Simulation summary

Formula, Case, Functional, Remark, Shortest O-La bond distance [Å], Longest O–La bond length [Å]
"fluorinated hexagonal La2O3(0001), with 15.0 F per nm²", surface O atom (bonded to 3 La; 2.8 Å below the surface's top heavy atom; one of 2 alike), r²SCAN+rVV10, "one of several forms of this termination; the surface is metastable, as it has a lower form", 2.33, 2.42